{"compound": "InGaZnO4 (amorphous, low density, 5.24 g/cm³)", "system": "O atom (bonded to 1 In, 1 Ga and 1 Zn; 3.19 Å from the defect) at an O vacancy (charge +2; the missing O was bonded to 1 In and 2 Ga; nearest metals Ga at 1.9 Å, Ga at 2.2 Å, In at 2.7 Å, Ga at 3.2 Å and Zn at 3.5 Å)", "method": "LAK on r2SCAN geometries", "remark": "such values missed their lab check; a learned potential made the glass", "electric quadrupole coupling constant C_Q of the O-17 nucleus [MHz]": 3.62}
{"compound": "amorphous phase of In-Ga-Zn-O with 3:1:2 cation stoichiometry", "system": "O atom (bonded to 3 In and 1 Zn; 2.99 Å from the defect) at interstitial H (charge -1; as H on metal; nearest metals Zn at 1.7 Å, In at 1.9 Å, Ga at 2.4 Å, Zn at 3.2 Å and In at 3.3 Å)", "method": "DFT-r2SCAN", "remark": "such values missed their lab check; a learned potential made the glass; usually not the lowest form at this charge", "electric quadrupole coupling constant C_Q of the O-17 nucleus [MHz]": -1.27, "quadrupolar asymmetry": 0.39}
{"compound": "amorphous phase of In-Ga-Zn-O with 1:3:6 cation stoichiometry", "system": "O atom (bonded to 1 Ga and 3 Zn at 1.88 to 2.17 Å), non-defective cell, melt-quench realization 4", "method": "HSE06 on r2SCAN geometries", "remark": "such values missed their lab check; a learned potential made the glass", "electric quadrupole coupling constant C_Q of the O-17 nucleus [MHz]": 3.54}